DFT results

CoRuGeSi (P4mm, No. 99) by PET-OMat-S (machine-learned potential) (remark: without LO-TO splitting) → highest-frequency Γ mode without LO–TO splitting 305 cm^-1
Zn6SnO8 (Fm-3m, No. 225) by DFT-r2SCAN (remark: without LO-TO splitting) → highest-frequency Γ mode without LO–TO splitting 608 cm^-1
B2NP (R3m, No. 160), biaxially strained by -1% in the (0001) plane by PET-MAD-S 1.6 (machine-learned potential) (remark: without LO-TO splitting) → highest-frequency Γ mode without LO–TO splitting 1009 cm^-1
Al2NP (P3m1, No. 156), at 10 gigapascals by DFT (LDA) (remark: without LO-TO splitting) → highest-frequency Γ mode without LO–TO splitting 706 cm^-1
marcasite-type ruthenium diantimonide (Pnnm, No. 58) by PET-OMat-S (machine-learned potential) (remark: without LO-TO splitting) → highest-frequency Γ mode without LO–TO splitting 235 cm^-1
ditantalum pentoxide (Cmmm, No. 65), -3% strain applied along the [100] axis by PET-OMAD-S (machine-learned potential) (remark: without LO-TO splitting) → highest-frequency Γ mode without LO–TO splitting 840 cm^-1
LiAuIn2Se4 (I-4) by MACE-MPA-0+D3(BJ) (machine-learned potential) (remark: without LO-TO splitting) → highest-frequency Γ mode without LO–TO splitting 365 cm^-1
boron monoarsenide, sheet by RPBE (remark: without LO-TO splitting) → highest-frequency Γ mode without LO–TO splitting 803 cm^-1
LiPdSn2 (Fm-3m, No. 225), at the lattice parameters of LiPdGa2 by WC (remark: without LO-TO splitting) → highest-frequency Γ mode without LO–TO splitting 416 cm^-1
Sc3GaN4 (P4/mmm, No. 123), at the lattice parameters of Sc3InN4 by PET-OMat-S (machine-learned potential) (remark: without LO-TO splitting) → highest-frequency Γ mode without LO–TO splitting 592 cm^-1
hcp Al (P63/mmc), -1% biaxial strain in the (0001) plane by rVV10 (remark: without LO-TO splitting) → highest-frequency Γ mode without LO–TO splitting 298 cm^-1
Y5LuTa2O14 (C2/m, No. 12) by SevenNet-l3i5 (machine-learned potential) (remark: without LO-TO splitting) → highest-frequency Γ mode without LO–TO splitting 902 cm^-1